Simulation summary

We ran MACE-MPA-0 (machine-learned potential) on hafnium germanate [I4_1/a] and found that its formation energy is -2.8 eV per atom.
When La3In2 [Immm] is calculated with SCAN+rVV10 (remark: doubtful: it includes the strain energy of another functional's geometry), the formation energy is -0.6 eV per atom.
We ran PBEsol+D3 on Ga3N2P [Cmc21] (remark: doubtful: it includes the strain energy of another functional's geometry) and found that its formation energy is -0.6 eV per atom.
We ran r2SCAN on Hf4Ir3RhAs4 [P-43m] and found that its formation energy is -1.0 eV per atom.
We ran r2SCAN+rVV10 on Cs4PdPtNi2H12 [C2/m] (remark: doubtful: it includes the strain energy of another functional's geometry) and found that its formation energy is -0.3 eV per atom.
When Na6CdGe2 [C2/m] is calculated with PET-OMat-S (machine-learned potential), the formation energy is -0.1 eV per atom.
We ran PBEsol on SnC6Si [I-4] and found that its formation energy is 0.7 eV per atom.
When CoNi2Cu2 [P-3m1] is calculated with HSE06 (remark: doubtful: it includes the strain energy of another functional's geometry), the formation energy is 0.0 eV per atom.